{"formula": "Pt2Zr3Hf", "sg": "P4mm", "xc": "r2SCAN", "C11 [GPa]": 249, "C12 [GPa]": 110, "C13 [GPa]": 119, "C33 [GPa]": 171, "C44 [GPa]": 74.3, "C66 [GPa]": 58.8}
{"formula": "AuLiS", "sg": "Fddd", "xc": "r2SCAN", "C44 [GPa]": 12.9, "C55 [GPa]": 18.6, "C66 [GPa]": 10.8}